Simulation summary

1. Ca8RhAu2 in C2/m: r²SCAN Ca–Au nearest-neighbor distance 2.99 Å, Ca–Rh nearest-neighbor distance 3.02 Å
2. Ca7Ni4Ge13 in P4/m: r²SCAN Ni–Ge nearest-neighbor distance 2.38 Å, d_NN(Ge–Ge) 2.51 Å, Ca–Ge nearest-neighbor distance 2.97 Å
3. Cu8Sr8O17 in #12: r²SCAN Cu–O nearest-neighbor distance 1.84 Å, Sr–O nearest-neighbor distance 2.54 Å
4. Cu2BSe3 in #36: r²SCAN B–Se nearest-neighbor distance 2.05 Å, Cu–Se nearest-neighbor distance 2.35 Å